CsHfO₂F in P4/mmm, No. 123 by DFT-HSE06 => total magnetic moment per atom 0.0 μB/atom